{"formula": "zinc blende boron monophosphide", "case": "In_B defect, neutral, 1e20 defects/cm³", "xc": "r²SCAN + T-matrix and Boltzmann transport", "remark": "this method missed its lab check", "decrease in the lattice contribution to the thermal conductivity at 300 K [%]": 71, "1/κ_defective − 1/κ_pristine at 300 K [m K/kW]": 5.3}
{"formula": "gas-phase reaction GeMe3(NEt2) → GeMe2(NEt2) + Me", "xc": "a collision-limit estimate on CCSD(T)//PBE0-D3(BJ)", "remark": "not checked against measurements", "upper bound on log10(k∞/s⁻¹) at 200 °C": -17.2, "upper bound on log10(k∞/s⁻¹) at 300 °C": -11.0, "upper bound on log10(k∞/s⁻¹) at 400 °C": -6.6}
{"formula": "gas-phase reaction YCl2(hmds) → YCl2 + hmds", "case": "hmds: bis(trimethylsilyl)amido", "xc": "PBE0-D3(BJ)", "remark": "not checked against measurements", "bond dissociation enthalpy (BDE) at 298 K [kJ/mol]": 487.8, "reaction entropy at 298 K and 1 bar [J/(mol K)]": 220}
{"formula": "amorphous InGaZnO4 of low density (5.24 g/cm³)", "case": "Ga atom (neighbours O at 1.83, 1.84 and 1.95 Å; H at 1.59 Å; nearest metal Ga at 3.04 Å; 1.59 Å from the defect) at an O vacancy holding two H (charge +2; as one H on metal and a hydroxyl; the missing O was bonded to 2 Ga and 1 Zn; nearest metals Ga at 1.8 Å, Zn at 2.0 Å, Ga at 2.7 Å, Zn at 3.1 Å and Zn at 3.6 Å)", "xc": "r2SCAN", "remark": "not checked against measurements; a learned potential made the glass; without the cell's charged background, about 0.2 eV higher per unit of positive charge; with the core hole its sign may differ", "initial-state ΔBE(Ga 1s) vs. the Ga mean in the defect-free film [eV]": 0.44, "initial-state Ga 1s core-level binding energy shift relative to the same atom in the defect-free structure [eV]": 0.38}
{"formula": "clean Ni(100) surface after uptake of 12.5 N atoms/nm²", "case": "reaction NH3(g) → N(surface) + 3/2 H2(g), 0.96 nm² cell", "xc": "RPBE//r²SCAN+rVV10", "remark": "r2SCAN+rVV10 missed its lab check; a lower structure may exist; a rebuilt layer, which a real surface needn't reach; its electronic state is in doubt; the slab may be too thin", "average reaction energy from zero to this coverage [eV]": 0.93}
{"formula": "clean silicon (100) surface with p(2×2) dimer buckling", "case": "band of the symmetric Si-C stretch of CH3 bonded to Si (one mode per cell) at the reacting site after the step SiMe3(NMe2) → SiMe3* + NMe2*, 1.2 nm² cell", "xc": "r²SCAN+rVV10", "remark": "the product may have lower forms", "average length of the stretching bonds [Å]": 1.874, "Cartesian force constant of the bonded pair projected onto the bond axis [eV/Å²]": 14.0, "band composition (share of the assigned motion) [%]": 79}
{"formula": "gaseous CH2SiH3", "case": "name: silylmethyl radical", "xc": "binary-encounter-Bethe (BEB) theory on Hartree-Fock orbitals with an ωB97M-V threshold", "remark": "not checked against measurements", "electron ionization (EI) cross-section peak energy [eV]": 66}
{"formula": "gas-phase dissociation BEt2Cl → BEtCl + C2H5", "xc": "PBE0-D3(BJ)//ωB97X-D3(BJ)", "remark": "not checked against measurements", "D_0 [eV]": 4.17}